r²SCAN+rVV10 gives monoclinic Ca₂P₂S₆ (No. 14) an enthalpy of formation of -1.26 eV/atom.

r²SCAN+rVV10 gives La2NiGa (P21/m) a calculated bandgap energy of 0.00 eV.